With r2SCAN+rVV10 on rescaled PBEsol geometries, we obtain for (110) cleavage with Cu replacing Fe atoms at the fracture plane in cubic iron [No. 229] (1 Cu per 4 primitive in-plane unit cells (planar density 4.55 × 10¹⁴ cm⁻²), electrically neutral cell, fracture plane between layers initially 1.97 Å apart) (remark: not checked against measurements) a change in the rigid work of separation per Cu atom (from the pure crystal's) of -0.62 eV, a peak traction (in rigid separation, estimated at PBEsol's peak opening) of 31.2 GPa and a relative change in the peak traction (from the pure crystal's, estimated at PBEsol's peak opening) of -10.7 %.